Calculated properties

| Formula | Symmetry | Case | Method | Result |
|---|---|---|---|---|
| high-temperature clinoenstatite (MgSiO3) | C2/c | +2% uniaxial strain along [001], other dimensions held | rigid-ion Morse (force field) | energy difference ΔE with respect to the unstrained lattice 3.315 meV atom⁻¹; uniaxial stress (tension positive) 4.760 GPa |
| ordered Mg₀.₅Zn₀.₅O | P-3m1 | uniaxial [11-20] strain of +2.4%, laterally clamped | rigid-ion Morse (force field) | energy difference ΔE with respect to the unstrained lattice 5.099 meV atom⁻¹; uniaxial stress (tension positive) 7.112 GPa |
| ordered Sc₀.₅In₀.₅N | Cm | ε_[010] = -1.5%, uniaxial | PET-MAD-S 1.6+D3(BJ) (machine-learned potential) | energy difference ΔE with respect to the unstrained lattice 3.007 meV atom⁻¹; uniaxial stress (tension positive) -5.430 GPa |
| α-cristobalite GeO₂ | - | under biaxial strain of +1.6% in the (110) plane, other dimensions fixed | PBEsol | energy difference ΔE with respect to the unstrained lattice 0.517 meV atom⁻¹; mean in-plane stress σ∥ (positive = tensile) 0.727 GPa |
| Al₃Ag | C2/m | under biaxial strain of -1.6% in the (001) plane | EAM (force field) | energy difference ΔE with respect to the unstrained lattice 3.893 meV atom⁻¹; mean in-plane stress σ∥ (positive = tensile) -2.383 GPa |
| rhombohedral GeTe | - | under biaxial strain of +2.25% in the (0001) plane, other dimensions fixed | PBE | energy difference ΔE with respect to the unstrained lattice 8.822 meV atom⁻¹; mean in-plane stress σ∥ (positive = tensile) 2.126 GPa |
| LiBr | - | sheet, biaxial in-plane strain ε = +3.2% | PET-OMat-S (machine-learned potential) | energy difference ΔE with respect to the unstrained lattice 7.186 meV atom⁻¹; mean normal membrane stress (tension positive) 0.838 N/m |
| LiAg3Ir2O6 | C2/m | -3% uniaxial strain along [010] | MACE-MPA-0 (machine-learned potential) | energy difference ΔE with respect to the unstrained lattice 3.257 meV atom⁻¹; uniaxial stress (tension positive) -2.639 GPa |
| Li₈GeO₆ | R-3 | under biaxial strain of -0.8% in the (0001) plane | PBEsol | energy difference ΔE with respect to the unstrained lattice 1.000 meV atom⁻¹; mean in-plane stress σ∥ (positive = tensile) -1.929 GPa |
| rhombohedral double perovskite TaBiBa₂O₆ | - | ε_[0001] = +1%, uniaxial | PET-OMat-S (machine-learned potential) | energy difference ΔE with respect to the unstrained lattice 0.571 meV atom⁻¹; uniaxial stress (tension positive) 1.144 GPa |
| triclinic V₂NiO₆ | - | uniaxial [001] strain of +2%, laterally clamped | PET-OMat-S (machine-learned potential) | energy difference ΔE with respect to the unstrained lattice 2.386 meV atom⁻¹; uniaxial stress (tension positive) 3.225 GPa |
| TiHfMgO₅ | Amm2 | under biaxial strain of -2% in the (100) plane | PBEsol | energy difference ΔE with respect to the unstrained lattice 11.29 meV atom⁻¹; mean in-plane stress σ∥ (positive = tensile) -7.551 GPa |
| SnSi4Ge11 | Pm | +1% biaxial strain in the (010) plane | r²SCAN | energy difference ΔE with respect to the unstrained lattice 2.269 meV atom⁻¹; mean in-plane stress σ∥ (positive = tensile) 1.746 GPa |
| tausonite (TiSrO₃) | - | uniaxial [001] strain of +2%, laterally clamped | vdW-DF | energy difference ΔE with respect to the unstrained lattice 3.901 meV atom⁻¹; uniaxial stress (tension positive) 5.140 GPa |
| Pb₂GeSiO₈ | Cmm2 | under biaxial strain of +1.5% in the (010) plane, other dimensions fixed | PBEsol | energy difference ΔE with respect to the unstrained lattice 7.723 meV atom⁻¹; mean in-plane stress σ∥ (positive = tensile) 7.085 GPa |
| Zn₂NBr | - | sheet, biaxial in-plane strain ε = -2% | LDA | energy difference ΔE with respect to the unstrained lattice 10.15 meV atom⁻¹; mean normal membrane stress (tension positive) -3.333 N/m |